DFT-HSE06 gives m-phase ZrO2 (P21/c) containing magnesium at 3.12% and niobium at 6.25% of all cations (stress-free, Zr29Nb2MgO64 SQS supercell, one configuration) (remark: not checked against measurements) a calculated band gap Eg (counting any defect levels) of 4.63 eV.
HSE06 on r2SCAN+rVV10 geometries predicts that tetragonal (P42/nmc) HfO2 with Ti on 6.25% of the cation sites (clamped to the polar phase's (001) plane at -2% biaxial strain, in its own lowest orientation, one quasi-random Hf30Ti2O64 cell) (remark: not checked against measurements; the tetragonal cell is distorted, and is tetragonal only on average) has a calculated band gap Eg (counting any defect levels) of 5.20 eV.
HSE06 on r2SCAN+rVV10 geometries predicts that Ge-doped polar orthorhombic Hf0.5Zr0.5O2 (Pca2₁) with Ge on 6.25% of cation sites ((001)-oriented film at +2% epitaxial strain, biaxial, one Hf15Zr15Ge2O64 special quasirandom structure, uniform switching through the t-phase) (remark: the tetragonal structure is distorted) has a calculated band gap Eg (at the transition state) of 5.54 eV.
PBEsol with spin-orbit coupling gives an NbOI2-type monolayer of NbOCl2 (at +4% biaxial strain, relaxed from a polar start) (remark: not checked against measurements) a calculated band gap Eg of 1.01 eV.